Computed values

La₂BiO₂(103) covered by Rh(111) was studied in r2SCAN+rVV10, where its separation work equals 2.30 J/m², its shortest nearest-neighbor distance across the interface equals 2.12 angstrom and its Φ(Rh) − Φ(La₂BiO₂) equals 1.74 eV.
CdZnTe₂(100) [zincblende (110)] covered by InGaP₂(112) [zincblende (110)] was studied in r2SCAN+rVV10, where its separation work equals 0.49 J/m², its shortest nearest-neighbor distance across the interface equals 2.30 angstrom and its dipole-induced potential shift at the interface equals -0.07 eV.
Within DFT-r2SCAN, a WSi₂/Si(111) Schottky junction, with Li segregated at the interface is found to have an interfacial energy per unit area (γ_int) of 1.53 J/m².
Within r2SCAN+rVV10, NiAl(110) covered by ScAlN₂(110) (remark: this method missed its lab check) is found to have a static dielectric constant ε⊥ of the film perpendicular to its plane of 10.3.